Calculated properties

MGGAC predicts that C1 N1 S2 Sc4 (space group #10) has a density of states within about 0.4 eV of the Fermi level of 0.247 states/eV per atom.